DFT results

compound  system  method  remark  Bader charge on the reacting Pt atom in the transition state [e]  Bader charge on the reacting Mo atom in the transition state [e]
bare Pt(111)  reaction MoO2(acac)2 → MoO2(acac)* + acac* (MoO2(acac)2 = bis(acetylacetonato)dioxomolybdenum), 1.67 nm² cell  r2SCAN+rVV10  a structure isn't fully relaxed; the saddle covers only part of the step  0.18  2.38